First-principles data

BaMg6Tl2 (P4/mmm) by DFT (r2SCAN) => plasma frequency 5.08 eV, rms Fermi velocity 8.05 ×10⁵ m/s, resistivity times mean free path 16.3 ×10⁻¹⁶ Ω m², lowest plasma frequency 5.06 eV, highest plasma frequency 5.12 eV, resistivity times mean free path along best axis 15.8 ×10⁻¹⁶ Ω m²
La₅Se₄S (No. 139) by r2SCAN+rVV10 => elastic constant (C11) 123 GPa, elastic constant (C12) 87.9 GPa, elastic constant (C13) 21.6 GPa, elastic constant (C33) 191 GPa, elastic constant (C44) 18.1 GPa, elastic constant (C66) 85.5 GPa
Sr₃Pd₂Zn₃ (No. 63) by DFT (r2SCAN) => width of hyperbolic range 0.00 eV, mean interband ε2 from 800 to 2500 nm 40
cubic antiperovskite Rb₃OBr by r2SCAN+rVV10 shifted to the HSE06 gap => direct absorption at 589 nm 2.1 per μm, efficiency of an ideal solar cell 0.5 μm thick by direct absorption 25.6 %
Li₃PaS₄ (No. 13) by DFT (r2SCAN) => electrons per atom (filled shells, Pa 6d) 2.8, electrons per atom (filled shells, Pa 5f) 1.7, band centre from the valence band top (filled shells, Pa 5f) -1.11 eV, electrons per atom (filled shells, S 3p) 4.7, band centre from the valence band top (filled shells, S 3p) -1.60 eV
NaCeTi2O6 (R32) by r2SCAN+U => energy above hull 0.0 meV/atom, density 5.16 g/cm³
NbVIrPt (No. 47) by DFT (r2SCAN) => computed band gap 0.00 eV
Hf3Zr2NbN6 (C2/m) by DFT (r2SCAN) => permittivity at 633 nm (ε1) -19, permittivity at 633 nm (ε2) 8.0
Sr₄GdBiO₈ (No. 10) by DFT (r2SCAN) => computed least direct gap 0.48 eV, computed band gap with spin-orbit coupling 0.38 eV
La8NiRh5 (I-4) by DFT (r2SCAN) => nearest neighbours (La–Rh) 2.82 Å, nearest neighbours (La–Ni) 2.84 Å
C2H10Cl2N2Pt (P4/mnc) by r2SCAN+rVV10 => mean Bader charge (N) -1.06 e, mean Bader charge (H) 0.20 e, mean Bader charge (Pt) 0.64 e, mean Bader charge (C) 0.26 e, mean Bader charge (Cl) -0.55 e
La2S6O21 (P-1) by DFT (r2SCAN) => bulk modulus 38 GPa
CsUTaS₆ (No. 149) by r2SCAN+rVV10 => mean Bader basin volume (Cs) 39.3 Å³, mean Bader basin volume (U) 17.3 Å³, mean Bader basin volume (Ta) 11.9 Å³, mean Bader basin volume (S) 32.0 Å³
La₂CuSn₄ (No. 38) by DFT (r2SCAN) => bulk modulus 63 GPa
MgCoRuP2 (I-4m2) by DFT (r2SCAN) => wavelength (dip in reflectance) 420 nm, reflectance (dip in reflectance) 35 %
Ni₂PdZn₈ (No. 12) by DFT (r2SCAN) => interband ε2 (3 eV) 14, interband ε2 (5 eV) 7.4
La₁₂Ni₂Ir₅ (No. 12) by DFT (r2SCAN) => states at the Fermi level 0.79 per eV per atom
CuHfSn2S5 (Cmc21) by DFT (r2SCAN) => resistivity times mean free path along worst axis 119 ×10⁻¹⁶ Ω m²
Pu₇SbBr₁₂ (No. 148) by r2SCAN+U => volume 38.5 Å³ per atom
aragonite (calcium carbonate) by hybrid DFT (HSE06) => computed band gap 6.22 eV
ZrSnS₂ (No. 166) by hybrid DFT (HSE06) => computed band gap 0.00 eV
Y₆Sb₃As₂Te (No. 12) by r2SCAN+rVV10 => formation energy -1.59 eV per atom
Ca2Au3As (Fmmm) by DFT (r2SCAN) => formation energy -0.84 eV per atom
SrCa₂BiP (No. 123) by r2SCAN+rVV10 => gap slope with pressure 33.7 meV/GPa, computed gap slope with log volume -1.30 eV, computed least direct gap slope with log volume -1.30 eV, hydrostatic bulk modulus 38.5 GPa
Sr₆CdSn(BO₃)₆ (No. 148) by DFT (r2SCAN) => computed band gap 4.45 eV
NbCoRhIn (No. 216) by DFT (r2SCAN) => electrons per atom (filled shells, Nb 4d) 4.2, band centre from the Fermi level (filled shells, Nb 4d) -2.77 eV, electrons per atom (filled shells, Co 3d) 7.8, band centre from the Fermi level (filled shells, Co 3d) -2.35 eV, electrons per atom (filled shells, Rh 4d) 8.3, band centre from the Fermi level (filled shells, Rh 4d) -3.09 eV
Sr(OH)Cl (P63mc) by DFT (r2SCAN) => field gradient Vzz (Sr) 7.62 ×10²¹ V/m², field gradient's asymmetry (Sr) 0.00, quadrupole coupling size (Sr) 56.2 MHz, highest NQR line (Sr) 9.37 MHz, field gradient Vzz (O) 12.7 ×10²¹ V/m², field gradient's asymmetry (O) 0.00
SrMn₂F₆ (No. 12) by r2SCAN+U => gap slope with pressure 1.7 meV/GPa, computed gap slope with log volume -0.09 eV, computed least direct gap slope with log volume 0.32 eV, log moment slope with log volume 0.01, hydrostatic bulk modulus 51.4 GPa
Mg₂Cu₅Zn (No. 123) by DFT (r2SCAN) => states at the Fermi level 0.28 per eV per atom
Y3RhPt2AlSn2 (Amm2) by DFT (r2SCAN) => formation energy -1.13 eV per atom
CrV2O6 (P42/mnm) by r2SCAN+U => interband ε2 (0.5 eV) 22, interband ε2 (0.75 eV) 14, interband ε2 (1 eV) 9.3, interband ε2 (1.25 eV) 11, interband ε2 (1.5 eV) 6.4, interband ε2 (2 eV) 5.1
Mg₃Ta₂O₈ (No. 15) by DFT (r2SCAN) => elastic constant (C46) 5.0 GPa